Simulation summary

According to DFT (r2SCAN), a neutral Fr vacancy in Fr2WF6 in Fm-3m (36-atom cell, from the pure elements) has a defect formation energy of 1.86 eV.
According to PBEsol+DMFT, CsYMnBr6(11-20) in P312 (t_film = 7.0 Å) has a maximum PM-phase persistent d-shell moment of 4.853 μ_B and a largest equal-time local magnetic moment of any d shell of 4.867 μ_B.
At the DFT (r2SCAN) level, Ti12Al3CdP2 in P-6 shows a theoretical density of 4.649 g/cm^3, an average nearest-neighbor distance ⟨d_NN⟩ of 2.615 Å, a lattice parameter a of 7.222 Å, a c-axis lattice parameter of 6.562 Å, an average distance from Cd to its 11 nearest neighbors of 2.898 Å and an average distance from Al to its 11 nearest neighbors of 2.848 Å.
According to hybrid DFT (HSE06), MoRu6(100) in C2/m (t_film = 8.4 Å) has a near-Fermi-level density of states (DOS, window half-width ≈ 0.2 eV) of 0.717 states/eV per atom.